Formula & Symmetry & Case & Theory & Result \\
\hline
Ti3MoCu2 & P-3m1 & - & PBEsol & volume 14 Å³ per atom \\
Ga3AlNSb3 & R3m & - & LDA & density of states within about 0.2 eV of the Fermi level 0.167 states/eV per atom \\
HfAg & P4/nmm & - & r²SCAN & calculated band gap 0.0 eV \\
Ti9O17 & P-1 & +1% biaxial strain in the (010) plane & r²SCAN & density of states within about 0.4 eV of the Fermi level 0.530 states/eV per atom; energy relative to the unstrained cell 2.434 meV/atom; mean in-plane stress, positive in tension 3.554 GPa \\